Computed values

MoNbTaW (No. 139) / DFT (LDA) (remark: doubtful: it includes the strain energy of another functional's geometry) / energy of mixing from Ta2WMo and Nb2WMo in the P4/mmm structure -0.088 meV/atom